Computed values

Within r2SCAN+rVV10, an inhibitor layer of aniline (bound by aniline + OH* → C6H6N* + H2O) on amorphous Ta2O5 with 4.7 OH per nm² (1.27 nm² cell, 0.8 molecules per nm²) (remark: one patch of a glass that a learned potential made; the slab has a lower form) is found to have an A_vdW/A_surface, with A_vdW the area covered by the molecules' van der Waals spheres of 0.29, a diameter of the largest opening between the molecules of 8.2 Å and a mean height of the topmost atoms of the molecules above the surface of 0.9 Å.
titanium aluminide (TiAl) [P4/mmm] (L10 structure, in tension along [001], other stresses relaxed) was studied in r²SCAN (remark: this method missed its lab check; in r2SCAN an instability sets in before the peak), where its tensile σ_ideal (first true-stress peak) equals 31.0 GPa and its ideal strength to Young's modulus ratio equals 0.238.
When NiZn (P4/mmm) is measured, a = 2.76, c = 3.22 Å (L1_0, small primitive tetragonal cell). Within r²SCAN, beta1-NiZn [P4/mmm] is found to have a cell parameter a of 2.6906 Å and a c of 3.1927 Å.
Within r2SCAN+rVV10, ZrCl4(ads) on dehydrated amorphous SiO2, 1.4 free OH per 100 Å², strained Si exposed (molecular adsorption, coverage 0.69 nm⁻²) (remark: one small patch, and a learned potential made the glass; the surface is metastable, as it has a lower form; at best metastable, as a reacted form is lower in r2SCAN+rVV10) is found to have a deformation energy of the surface of 0.10 eV, a deformation energy of the adsorbate of 0.32 eV, an interaction energy of the deformed adsorbate and surface of -1.50 eV, a non-local dispersion part of the adsorption energy of -0.43 eV, a ΔZPE_ads of 0.02 eV and a highest-frequency harmonic mode of the adsorbate of 407 cm-1.
Within CCSD(T)//ωB97X-D3(BJ), gas-phase protolytic ligand exchange between MoCl4 and HN(CH3)2 forming Mo(N(CH3)2)Cl3 and HCl (remark: the same calculation in ωB97M-V missed its lab check on transition metals' reaction enthalpies) is found to have a heat of reaction ΔH at 298 K of -1.2 kJ mol⁻¹.
Within ωB97M-V//ωB97X-D3(BJ), the gas-phase dissociation CH2tBu⁻ → tBu⁻ + CH2 (parent molecule: neopentyl radical) (remark: not checked against measurements) is found to have a reaction energy for dissociation at 0 K of 4.28 eV.
Within harmonic transition-state theory on rev-vdW-DF2, the reaction SiClF* → SiF* + Cl* on Si-terminated hexagonal MoSi2(10-11) (remark: this method missed its lab check on barriers; the surface itself rearranges) is found to have a log10 kf(200 °C) in s⁻¹ of 7.8, a log10 kf(300 °C) in s⁻¹ of 8.6, a log10 kf(400 °C) in s⁻¹ of 9.2 and a log10 of the reverse rate constant in s⁻¹ at 300 °C, per site at unit coverages of 5.9.
interstitial O2 in a-InGaZnO with In:Ga:Zn = 3:1:2 (EF at the conduction band minimum, O2 gas reservoir, average for sites adjoining voids) was studied in HISS (remark: a learned potential made the glass; not checked against measurements, and a related check on crystals missed; without dispersion), where its E_form, charge state 0 equals 1.25 eV, its E_form, charge state -1 equals 0.14 eV and its E_form, charge state -2 equals -0.63 eV.
GaN (P63mc) with Te on 2.08% of the N sites (9.2×10²⁰ cm⁻³) (periodic array of neutral dopants, at the undoped r2SCAN lattice, no spin-orbit coupling) was studied in LAK on r2SCAN geometries (remark: the same calculation in HSE06 missed its lab check), where its optical band gap widening of the undoped host with the same number of electrons in the rigid-band model equals 1.290 eV, its rigid-band electron optical effective mass of the undoped host at equal carrier density equals 0.420 m₀ and its unscreened free-carrier plasma energy from rigid filling of the undoped host's conduction bands to the same electron concentration equals 1.73 eV.
Within r2SCAN+rVV10, a free-standing HfO2 slab (parent phase: monoclinic P21/c, orientation: (-111), cation layers: 5) (bare surfaces) (remark: not checked against measurements) is found to have a mean surface M–(μ_2-O) bond distance of 1.97 Å, an average Bader charge of 2-fold coordinated surface O of -1.21 e, a mean surface M–(μ_3-O) bond distance of 2.13 Å, an average Bader charge of 3-fold coordinated surface O of -1.33 e, a mean surface M–(μ_4-O) bond distance of 2.18 Å and an average Bader charge of 4-fold coordinated surface O of -1.35 e.
the gas-phase dissociative ionization e⁻ + AlBr3(py) → AlBr3 + pyridine⁺ + 2 e⁻ (py: pyridine) was studied in ωB97M-V//ωB97X-D3(BJ) (remark: not checked against measurements), where its thermochemical threshold Eth(0 K) equals 10.83 eV.
Within ωB97M-V//ωB97X-D3(BJ), the gas-phase dissociation In(dmae)⁺ → In⁺ + dmae (dmae: 2-dimethylaminoethoxo) (remark: not checked against measurements) is found to have a reaction energy for dissociation at 0 K of 1.95 eV.
Within LDA, the perovskite phase of SrHfO3 ((001)-oriented film under +3% biaxial strain, Pnma phase, pseudocubic axes with a ≤ b) (remark: the same calculation in PBEsol on the r2SCAN+rVV10 structure missed its lab check) is found to have an optical relative permittivity parallel to a of 4.49, a high-frequency relative permittivity ε∞ in the b direction of 4.49 and an optical dielectric constant along the c axis of 4.41.
Zn on Si's site in 4H-SiC [P63mc] (4H polytype, hexagonal (h) Si site, charge -2, no free-carrier scattering, 1e20 defects/cm³) was studied in r2SCAN + T-matrix and Boltzmann transport (remark: this method missed its lab check on dopants that give free carriers; the defect's scattering is probably a little low), where its κ_lat perpendicular to c at room temperature equals 212 W/m-K and its κL ∥ c at room temperature equals 185 W/m-K.
A Ga atom (bonded to 5 O at 1.88 to 2.08 Å; 0.4 Å into the β-Ga2O3 from the interface) in a stack of a-Al2O3/(-201) β-Ga2O3 heterostructure was studied in PBEsol ΔSCF on HSE06 geometries (remark: atoms' shifts narrowly missed their lab check; one small model of the interface; the glass has partly ordered), where its Ga 2p core-level shift relative to the mean binding energy inside the β-Ga2O3 equals -0.04 eV, its initial-state part of the Ga 2p shift (relative to the mean line inside the β-Ga2O3) equals -0.06 eV and its final-state (screening) part of the Ga 2p shift (relative to the mean line inside the β-Ga2O3) equals 0.02 eV.
Within B2GP-PLYP-D3(BJ)//ωB97X-D3(BJ), the gas-phase ion-pair formation e⁻ + HfCp(OMe)3 → Hf(OMe)3⁺ + Cp⁻ + e⁻ (remark: not checked against measurements) is found to have a thermochemical threshold Eth(0 K) of 8.35 eV.